## tetragonal Al2MoW in P4mm, (110) facet, t_film = 11.4 Å
DFT-r2SCAN results
surface energy σ: 2.02 J/m^2

## Ge5Si3C6 in P1
optPBE-vdW results
density of states within about 0.4 eV of the Fermi energy: 0.109 states/eV per atom

## cubic AuBiPd2 in Fm-3m, (110) facet, t_film = 7.0 Å
HISS results
density of states within about 0.2 eV of the Fermi energy: 0.301 states/eV per atom

## AgIn in P21/m, (100) surface, 9.7 Å film
DFT-HSE06 results
calculated band gap: 0.00 eV

## tetragonal AsLa2Se in P4/mmm, (110) facet, t_film = 9.1 Å
DFT-PBEsol results
remark: doubtful
workfunction: 2.93 eV

## monoclinic Al3LaPdPt3 in P2/m
AM05 results
remark: doubtful: it includes the strain energy of another functional's geometry
mixing energy relative to LaPt4Al3 and LaPd4Al3 in the R-3m structure: 18.21 meV per atom

## orthorhombic CdCsKPb in Ama2
HISS results
calculated widest DOS gap near the Fermi level EF: 0.497 eV
calculated E_gap (HOMO-LUMO): 0.497 eV

## monoclinic As2PtRb2 in C2/c, neutral platinum self-interstitial, 30-atom simulation cell, with respect to the elemental phases
DFT-r2SCAN results
defect formation enthalpy ΔHf: 0.86 eV

## Sc4Ni3PtPd4Zn2Cd2 in Fmm2
MACE-MPA-0 (machine-learned potential) results
bulk modulus B0: 112 GPa

## Mg2Cd4S4TeSe in Cm
DFT (LDA) results
CBM effective mass: 0.11 m₀

## CsVF3 in Pm-3m, neutral F vacancy, 40-atom cell
DFT-PBEsol results
total magnetic moment per cell: 1 μ_B
maximum spin magnetic moment on a single atom: 2.547 μ_B

## cubic CoMoNb2 in Fm-3m, (110) facet, t_film = 4.4 Å
DFT-HSE06 results
magnetic moment per atom: 0.34 μB/atom